Simulation summary

- In-Ga-Zn oxide (amorphous, 1:4:1 metal atomic ratio), O atom (bonded to 3 Ga; 2.69 Å from the defect) at interstitial H (charge +1; as a hydroxyl; nearest metals Ga at 2.4 Å, In at 2.7 Å, Ga at 3.0 Å, Zn at 3.1 Å and Ga at 3.4 Å): r2SCAN (remark: such values missed their lab check; a learned potential made the glass; the sign means little, as η is near 1) ¹⁷O quadrupolar coupling constant C_Q 5.89 MHz, EFG asymmetry parameter η 0.93